Calculations on WCu3 (Fm-3m) (-3.6% biaxial strain in the (001) plane, other dimensions held) with DFT-r2SCAN yield a calculated band gap E_g of 0.00 eV.

Calculations on Au2SiSe3 (No. 36) with DFT-r2SCAN yield a crystal density of 6.807 g/cm3, a mean nearest-neighbour distance of 2.341 angstrom, a cell parameter a of 12.70 angstrom, a lattice parameter b of 8.229 angstrom, a unit-cell edge length c of 6.152 angstrom and a ⟨d⟩ from the Au site to its 4 NNs of 2.764 angstrom.

With DFT-PBEsol, we obtain for Ru3Cu2Al5 (No. 10) an E_f of -0.57 eV/atom.

Calculations on V5MnFe4 (P4/mmm) (+1.5% biaxial strain in the (001) plane) with PBEsol+DMFT yield a largest long-lived d-shell local moment in the paramagnetic state of 0.719 μ_B, a maximum equal-time d-shell moment of 1.880 μ_B and a mass enhancement m*/m of 1.752.

With B1WC, we obtain for Ge2SSeTe2 (No. 3) (lattice parameters set to Sn2SSeTe2 values) an energy at which optical absorption first reaches 10 per micrometre of 1.471 eV, a reflectance R at λ = 589 nm of 50.64 %, a RI at 589 nm of 4.395, an extinction coefficient at 589 nm of 2.551, a RI at 193 nm of 1.530 and an extinction coefficient at 193 nm of 1.951.

With PET-OMat-S (machine-learned potential), we obtain for Co6BSn2 (P-62m) an E_f of 0.06 eV/atom.

Calculations on CaCoZn3 (No. 221) with DFT-r2SCAN yield a volume of 18.8 Å³/atom.

With r2SCAN+rVV10, we obtain for Ta2MoS4Se2 (No. 187) (-3% (0001) biaxial strain) a lattice strain perpendicular to the (0001) planes of 0.807 %.